{"compound": "YRh2Pd3", "space_group": "Cmmm", "method": "r2SCAN meta-GGA", "ħω_p (intraband, unscreened) [eV]": 5.12, "lowest unscreened intraband plasma energy over electric-field directions [eV]": 4.18, "lowest plasmon energy [eV]": 8.75, "Q_LSP (−ε′/ε″) at 633 nm": 0.48, "percentage of solar radiation absorbed by an opaque slab [%]": 31, "visible transmittance T_vis at a film thickness of 10 nm [%]": 21}
{"compound": "Ba4HfNb9O18", "space_group": "P4/mmm", "method": "r2SCAN meta-GGA", "imaginary part of the dielectric constant due to interband transitions at 3 eV": 8.2, "imaginary part of the dielectric constant due to interband transitions at 5 eV": 5.5}
{"compound": "Cu2MnHfS4", "space_group": "No. 121", "method": "r2SCAN shifted to the HSE06 gap", "calculated optical absorption onset relative to E_g [eV]": 0.15, "direct optical absorption onset E_onset at 10 μm⁻¹ [eV]": 3.03, "direct-transition absorption coefficient α(589 nm) [per μm]": 0.00, "ideal solar conversion efficiency of a 0.5 micron thick PV cell without phonon-assisted absorption [%]": 6.7}
{"compound": "BaMgAs2", "space_group": "Fmm2", "method": "HSE06 hybrid DFT", "calculated E_g [eV]": 0.00}
{"compound": "TiV5Mo4", "space_group": "No. 123", "method": "r2SCAN meta-GGA", "ratio of absorption cross-section to particle volume for a small sphere suspended in water at wavelengths of 400 to 700 nm [μm²/μm³]": 11, "ratio of absorption cross-section to particle volume for a small sphere suspended in water at wavelengths of 700 to 1350 nm [μm²/μm³]": 4.0}
{"compound": "PbNbF7", "space_group": "No. 11", "method": "r2SCAN shifted to the HSE06 gap", "n_∞": 1.73, "high-frequency dielectric constant": 2.99, "RI at 589 nm": 1.75, "double refraction at long wavelengths": 0.013, "refractive-index anisotropy at 589 nm": 0.014, "Abbe number V_d": 46}
{"compound": "Ce2SCl4", "space_group": "No. 15", "method": "HSE06 hybrid DFT", "max abs(m) in Ce atomic spheres [μB]": 0.98}
{"compound": "Ca5Pd2Ag", "space_group": "No. 140", "method": "r2SCAN meta-GGA", "density of states at the Fermi level [per eV per atom]": 0.63}
{"compound": "Zr5Pb3O", "space_group": "No. 193", "method": "r2SCAN meta-GGA", "nearest-neighbour Zr–O distance [angstrom]": 2.42, "distance between nearest zirconium atoms [angstrom]": 2.91, "nearest-neighbour Zr–Pb distance [angstrom]": 2.98}
{"compound": "NaLiCeS3", "space_group": "P21/m", "method": "HSE06 hybrid DFT", "calculated minimum direct band gap [eV]": 2.23, "calculated energy gap including spin-orbit interaction [eV]": 1.99}
{"compound": "MnNpO4", "space_group": "No. 65", "method": "r2SCAN+U", "volume [A^3/atom]": 12.6}
{"compound": "W2Al", "space_group": "P-3m1", "method": "r2SCAN meta-GGA", "mean Bader effective charge Q_B of W [e]": -0.70, "mean Bader effective charge Q_B of Al [e]": 1.40}